Simulation summary

Within HSE06-D3//r2SCAN+rVV10, Si(OEt)4 adsorbed on hydroxylated monoclinic HfO2(001), with 7.6 bridging OH per nm² (molecularly adsorbed at 0.95 per nm²) (remark: not checked against measurements) is found to have an adsorption energy (negative if bound) of -1.94 eV. Within optB88-vdW//rev-vdW-DF2, an adsorbed F atom on the Al-terminated Al$_3$Ta(110) surface precovered with 8.6 C atoms/nm² (supercell area of 1.4 nm²) (remark: the same calculation in rev-vdW-DF2 missed its lab check on clean surfaces; the surface itself rearranges; the layer rearranges into a lower form than its reference; an adsorbed state may be short-lived; the layer has a lower arrangement that the search missed; may include a further rebuilding of the surface) is found to have an adsorption energy E$_{ads}$ (negative = bound) of -6.59 eV. Within r2SCAN+rVV10//rev-vdW-DF2, SiH$_2$I$_2$ on CoSi$_2$(111) with Si termination and an I precoverage of 6.3 per nm² (supercell area of 1.12 nm²) (remark: the same calculation in rev-vdW-DF2 missed its lab check on clean surfaces; the layer has a lower arrangement that the search missed) is found to have an adsorption energy E$_{ads}$ (negative = bound) of -0.66 eV and an adsorption energy difference from the bare surface (positive if weaker) of -0.13 eV. CH$_4$ adsorbed on fluorinated α-Al$_2$O$_3$(0001) with 5.1 terminal F and 5.1 bridging F per nm² (molecularly adsorbed at 0.73 per nm²) was studied in ωB97M-V//r2SCAN+rVV10 (remark: not checked against measurements), where its adsorption energy (negative if bound) equals -0.14 eV. Within r2SCAN+rVV10//rev-vdW-DF2, RhF$_6$ on Si/Rh(111) at an Si precoverage of 9.9 atoms/nm² (supercell area of 1.01 nm²) (remark: the same calculation in rev-vdW-DF2 missed its lab check on clean surfaces; an adsorbed state may be short-lived; it may split as it lands; the slab's lower magnetic state isn't used) is found to have an adsorption energy E$_{ads}$ (negative = bound) of -8.41 eV. adsorbed O$_3$ on Ru(0001) with preadsorbed CH$_2$CHCH$_2$ at 2.9 per nm² (supercell area of 1.02 nm²) was studied in rev-vdW-DF2 (remark: this method missed its lab check on clean surfaces; a stray imaginary mode, so a lower structure may lie near; an adsorbed state may be short-lived; it may split as it lands), where its adsorption energy E$_{ads}$ (negative = bound) equals -3.64 eV. H2 adsorbed on Mo(110) precovered with 1.7 acac per nm² (1.75 nm² cell, acac: acetylacetonate) was studied in rev-vdW-DF2 (remark: this method missed its lab check on clean surfaces; the search may have missed a lower arrangement of the layer), where its adsorption energy E$_{ads}$ (negative = bound) equals -0.43 eV. H$_2$O$_2$ on the pristine bixbyite In$_2$O$_3$ (111) surface (molecularly adsorbed at 0.56 per nm²) was studied in ωB97M-V//r2SCAN+rVV10 (remark: at best metastable, as a reacted form is lower in r2SCAN+rVV10), where its adsorption energy (negative if bound) equals -1.20 eV. Within ωB97M-V//r2SCAN+rVV10, HNMe2 adsorbed on amorphous Si3N4 with 4.3 F and 4.3 NH per nm² (molecularly adsorbed at 0.86 per nm²) (remark: not checked against measurements; one small patch, and a learned potential made the glass; the surface is metastable, as it has a lower form) is found to have an adsorption energy (negative if bound) of -1.07 eV. ZnEt2 adsorbed on bare InAs(110) (coverage 0.64 per nm², intact) was studied in HSE06-D3//r2SCAN+rVV10 (remark: the same calculation in r2SCAN+rVV10 missed its lab check), where its adsorption energy (negative if bound) equals -1.13 eV. RuCp2 adsorbed on GaAs(110), with one OH on each top Ga and one H on each top As (molecularly adsorbed at 0.74 per nm²) was studied in HSE06-D3//r2SCAN+rVV10 (remark: not checked against measurements; the surface is metastable, as it has a lower form), where its adsorption energy (negative if bound) equals -0.70 eV. the NiCl$_2$/NiAl(110) adsorption system (Al/Ni-terminated, 7.5 CH$_3$/nm² preadsorbed) (supercell area of 0.94 nm²) was studied in rev-vdW-DF2 (remark: this method missed its lab check on clean surfaces; the layer rearranges into a higher form than its reference, and a lower one may exist; the layer has a lower arrangement that the search missed), where its adsorption energy E$_{ads}$ (negative = bound) equals -2.45 eV and its adsorption energy difference from the bare surface (positive if weaker) equals 0.65 eV. Within r2SCAN+rVV10 in VASP, BH3 adsorbed on bare cubic TaN(100), distorted (coverage 0.65 per nm², intact) (remark: this method missed its lab check; may be in another magnetic state; the thin slab distorts; counts from the monomer, though the vapour can be largely dimers; the surface is metastable, as it has a lower form) is found to have an adsorption energy (negative if bound) of -2.80 eV. CH$_3$ adsorbed at 5.7 CO nm⁻² precoverage on the Ni-terminated δ-Ni$_2$Si(100) surface (axes b<a<c) (supercell area of 1.05 nm²) was studied in r2SCAN+rVV10//rev-vdW-DF2 (remark: the same calculation in rev-vdW-DF2 missed its lab check on clean surfaces), where its adsorption energy E$_{ads}$ (negative = bound) equals -2.10 eV and its adsorption energy difference from the bare surface (positive if weaker) equals 0.05 eV. pyridine adsorbed on bare GaSb(110) (coverage 0.63 per nm², intact) was studied in HSE06-D3//r2SCAN+rVV10 (remark: the same calculation in r2SCAN+rVV10 missed its lab check), where its adsorption energy (negative if bound) equals -1.43 eV. Within rev-vdW-DF2, the cyclic adsorbate cyclo[CH$_2$CH$_2$CH$_2$CH$_2$CH$_2$] on an Ir(100) slab (remark: this method missed its lab check) is found to have an adsorption energy E$_{ads}$ (negative = bound) of -0.69 eV and a reaction energy of formation from gaseous CH$_4$ and gaseous H$_2$ of 2.77 eV. O$_2$ on Ge(110) whose top Ge atoms each carry one H (molecularly adsorbed at 0.74 per nm²) was studied in ωB97M-V//r2SCAN+rVV10 (remark: not checked against measurements; at best metastable, as a reacted form is lower in r2SCAN+rVV10), where its adsorption energy (negative if bound) equals -0.09 eV. AlH$_2$F adsorbate on D0₂₃-type ZrAl$_3$(110), Al termination was studied in r2SCAN+rVV10//rev-vdW-DF2 (remark: the same calculation in rev-vdW-DF2 missed its lab check), where its adsorption energy E$_{ads}$ (negative = bound) equals -2.32 eV and its formation energy relative to Al(s), HF(g) and H$_2$(g) equals -2.65 eV. AlCl adsorbed on Al/Cu-terminated η2-CuAl(001) (axes b < c < a) was studied in optB88-vdW//rev-vdW-DF2 (remark: the same calculation in rev-vdW-DF2 missed its lab check), where its adsorption energy E$_{ads}$ (negative = bound) equals -1.91 eV and its formation energy relative to Al(s), HCl(g) and H$_2$(g) equals -1.71 eV. Within rev-vdW-DF2//r2SCAN+rVV10, Pt(MeCp)Me3 adsorbed on Si(100)-(2×1), with one NH2 and one H on each dimer, and every NH2 on the same side of the row (coverage 0.85 per nm², intact) (remark: not checked against measurements) is found to have an adsorption energy (negative if bound) of -0.59 eV. Within optB88-vdW//rev-vdW-DF2, the CH$_3$NH$_2$/Pt(111) adsorption system (remark: the same calculation in rev-vdW-DF2 missed its lab check) is found to have an adsorption energy E$_{ads}$ (negative = bound) of -1.43 eV and a reaction energy to form it from the gases CH$_4$, NH$_3$ and H$_2$ of -0.40 eV. Within RPBE//rev-vdW-DF2, Al(CH$_3$)I$_2$ on θ-CuAl$_2$(101), Al/Cu termination (remark: the same calculation in rev-vdW-DF2 missed its lab check; some starts fell apart, so it may be short-lived) is found to have an adsorption energy E$_{ads}$ (negative = bound) of -0.73 eV and a formation energy w.r.t. Al(s) + CH$_4$(g) + HI(g) + H$_2$(g) of -1.96 eV. Within rev-vdW-DF2, HCl on NbSi$_2$(10$\bar{1}$2) with Si termination and an O precoverage of 13.7 per nm² (supercell area of 1.53 nm²) (remark: this method missed its lab check on clean surfaces; the surface itself rearranges; the layer rearranges into a lower form than its reference; an adsorbed state may be short-lived; only a state on top of the layer, and a chemisorbed one may have been missed; may include a further rebuilding of the surface) is found to have an adsorption energy E$_{ads}$ (negative = bound) of -0.25 eV. Within r2SCAN+rVV10//rev-vdW-DF2, Si$_2$Cl$_6$ on the N(CH$_3$)$_2$-modified TaSi$_2$(10$\bar{1}$2) slab (silicon termination, initial N(CH$_3$)$_2$ surface density 2.6 per nm²) (supercell area of 1.53 nm²) (remark: the same calculation in rev-vdW-DF2 missed its lab check on clean surfaces) is found to have an adsorption energy E$_{ads}$ (negative = bound) of -0.68 eV and an adsorption energy difference from the bare surface (positive if weaker) of -0.14 eV. Within r2SCAN+rVV10, HNMe2 adsorbed on Cu(100), with half a layer of Cl in fourfold hollows (c(2×2)) (coverage 0.99 per nm², intact) (remark: not checked against measurements) is found to have an adsorption energy (negative if bound) of -0.32 eV. MoO$_2$Cl$_2$ on fluorinated bixbyite Y$_2$O$_3$(111) (9.3 F/nm²) (molecularly adsorbed at 0.52 per nm²) was studied in ωB97M-V//r2SCAN+rVV10 (remark: not checked against measurements; one of several forms of this termination), where its adsorption energy (negative if bound) equals -2.19 eV. SiH2(NEt2)2 adsorbed on fluorinated β-Ga2O3(010), with 2.9 terminal F and 8.7 bridging F per nm² (coverage 0.49 per nm², intact) was studied in RPBE-D3//r2SCAN+rVV10 (remark: not checked against measurements; the surface is metastable, as it has a lower form), where its adsorption energy (negative if bound) equals -1.56 eV. Within vdW-DF2, OH adsorbed on the clean Ni(100) surface (molecularly adsorbed at 1.04 per nm²) (remark: the same calculation in r2SCAN+rVV10 missed its lab check) is found to have an adsorption energy (negative if bound) of -3.22 eV. SiH3(NMe2) adsorbed on fluorinated wurtzite ZnO(0001), with 5.6 bridging F per nm² (molecularly adsorbed at 0.92 per nm²) was studied in RPBE-D3//r2SCAN+rVV10 (remark: not checked against measurements; the slab has an unscreened polarization field; a bond of the surface opens), where its adsorption energy (negative if bound) equals -1.57 eV. AlH(CH$_3$)$_2$ on Al-precovered (17.1 nm⁻²), Al-terminated Al$_3$Ti(110) (supercell area of 1.4 nm²) was studied in RPBE//rev-vdW-DF2 (remark: the same calculation in rev-vdW-DF2 missed its lab check on clean surfaces), where its adsorption energy E$_{ads}$ (negative = bound) equals -0.65 eV. adsorbed Si$_2$H$_6$ on Ni–Si-terminated NiSi(010) (lattice constants ordered b < a < c) was studied in rev-vdW-DF2 (remark: this method missed its lab check; an adsorbate has partly split), where its adsorption energy E$_{ads}$ (negative = bound) equals -1.56 eV and its reaction energy of formation from gaseous SiH$_4$ and gaseous H$_2$ equals -1.45 eV. CH$_3$CN on the Al-precovered (14.3 atoms nm⁻²), Al/Co-terminated CoAl(110) surface (supercell area of 0.91 nm²) was studied in rev-vdW-DF2 (remark: this method missed its lab check on clean surfaces), where its adsorption energy E$_{ads}$ (negative = bound) equals -1.39 eV and its adsorption energy difference from the bare surface (positive if weaker) equals 0.78 eV.